Simulation summary

Q: What does rev-vdW-DF2 give for MgSnSSe (P-6m2) (at 4.5 GPa)?
A: The relative volume change is -14.35 %.

Q: What does GGA-PBE give for InAlAsSb (R3m) (at 2 GPa)?
A: The relative volume change is -3.667 %.

Task: estimate the GGA-PBE result for ordered Sn0.2Si0.8C (P3m1) (at 3 GPa).
Answer: relative volume change -1.537 %

Task: estimate the PBE+D3(BJ) result for ordered In0.25Ga0.75Se0.5S0.5 (P3m1) (at 1.5 GPa).
Answer: relative volume change -4.255 %

Q: What does GGA-PBEsol give for GeSi5N8 (I-4) (at 12 GPa)?
A: The relative volume change is -4.346 %.

Q: What does GGA-PBE give for FeMn2CSn (P4/mmm) (at 4 GPa)?
A: The relative volume change is -2.151 %.

Q: What does GGA-PBE give for ordered CuS0.5Se0.5 (P3m1) (at 10 GPa)?
A: The relative volume change is -10.14 %.

Task: estimate the GGA-PBEsol result for InSb (P4/mmm) (at 0.5 GPa).
Answer: relative volume change -0.952 %

Task: estimate the r²SCAN result for CuIn2SnO6 (P-6m2) (at 20 GPa).
Answer: relative volume change -9.056 %

Task: estimate the GGA-PBEsol result for Sc6InN7 (R-3m) (at 6 GPa).
Answer: relative volume change -2.674 %

Q: What does r²SCAN give for RhCuAl4 (P4/mmm) (at 10 GPa)?
A: The relative volume change is -7.308 %.

Task: estimate the r²SCAN result for Si7Ge3Sn4 (R3m) (at 3 GPa).
Answer: relative volume change -3.980 %